DFT results

Q: What does SevenNet-0 (machine-learned potential) give for the W_Mo defect in Ta2Mo in P4/nmm (1 in 8)?
A: The substitutional energy is 0.09 eV.